Simulation summary

We ran r²SCAN on tetragonal MoFe$_4$Ge$_4$ (#87) and found that its E$_{form}$ is 0.09 eV/atom. We ran HSE on Sr2TiGeO6 (Fm-3m) and found that its calculated band-gap energy is 4.40 eV. We ran r²SCAN+rVV10 on monoclinic Sc$_6$Cu$_2$O (#14) and found that its incompressibility is 89 GPa. When triclinic BaPbAl$_4$O$_2$(BO$_3$)$_4$ (#2) is calculated with HSE, the calculated band-gap energy is 5.84 eV. Measurements on Fe (fcc, Fm-3m) find a mean surface energy of 2.2 J/m². We ran r²SCAN on the (311) surface of austenite (Fe) and found that its surface energy σ is 2.33 J m⁻². We ran r²SCAN on rhombohedral Si$_5$O(AsO$_4$)$_6$ (#148) and found that its mass density is 3.47 g cm⁻³, its signed distance to the hull of all other phases (positive above) is 32 meV atom⁻¹ and its cohesion energy is 5.03 eV/atom. We ran r²SCAN+rVV10 on triclinic KHC$_2$O (#1) and found that its net magnetic moment μ is 0.00 μB per atom. We ran r²SCAN+rVV10 on orthorhombic Ba$_7$RuBi$_2$ (#36) and found that its E$_{form}$ is -0.52 eV/atom. We ran r²SCAN+rVV10 on monoclinic TlBa$_{22}$BiTh$_8$S$_{56}$ (#8) and found that its atomic volume is 28.2 Å3/atom. We ran HSE on rhombohedral KAlTi$_2$N$_4$ (#166) and found that its calculated band-gap energy is 2.30 eV. We ran r²SCAN on monoclinic NbFe$_{10}$Co$_{18}$Ni$_4$Cu$_2$Ga$_{13}$ (#6) and found that its E$_{form}$ is -0.22 eV/atom. We ran r²SCAN on monoclinic Li$_8$Zr$_7$N$_{12}$ (#12) and found that its incompressibility is 157 GPa. We ran r²SCAN, with faces that a learned potential relaxed and DFT didn't on monoclinic SrH$_2$Te$_2$O$_8$ (#14) and found that its E$_{form}$ of a 5 nm particle from MLFF-relaxed slabs not re-relaxed in DFT is -1.375 eV/atom. We ran HSE on cubic HfOSe (#198) and found that its calculated band-gap energy is 3.38 eV. When the rhombohedral ZnBe$_3$Te$_4$(11$\bar{2}$3) surface (#160) is calculated with r²SCAN+rVV10, the surface energy σ is 0.65 J m⁻². We ran r²SCAN on the tetragonal FeCoAl$_2$(101) surface (#139) and found that its surface energy σ is 2.34 J m⁻². When monoclinic Ca$_3$GeSe$_2$S$_2$ (#9) is calculated with r²SCAN, the shear modulus G is 31 GPa and the Young's modulus is 75 GPa. When K4PdPtAs4 (C2/m) is calculated with the study of doping limits (r²SCAN+rVV10, against HSE06's band edges), the E$_{pin}$(p-type) − E$_{VBM}$ is -0.84 eV and the upper limit of the Fermi level under n-type doping, measured down from the CBM is -0.19 eV. We ran r²SCAN on orthorhombic InIrO$_4$ (#65) and found that its incompressibility is 206 GPa. When the H$_\text{i}$ defect in monoclinic Se$_{33}$S$_4$ (#5) is calculated with the study of a defect (r²SCAN+rVV10, against HSE06's band edges), the defect formation energy (DFE) with E$_F$ at the center of the band gap, under defect-favoring growth conditions is 1.13 eV. When the tetragonal CuAu$_2$NbSe$_4$(110) surface (#111) is calculated with r²SCAN+rVV10, the surface energy σ is 0.63 J m⁻². We ran r²SCAN on the tetragonal ScTaAl$_2$(100) surface (#139) and found that its vacuum work function is 3.80 eV. We ran r²SCAN on TbMg3 (Fm-3m) and found that its mass density is 3.95 g cm⁻³, its signed distance to the hull of all other phases (positive above) is -24 meV atom⁻¹ and its DOS at the Fermi level is 0.45 per eV per atom. When Y5InAs4 (Cmcm) is calculated with RPBE, the H adsorption energy (RPBE) is 0.80 eV.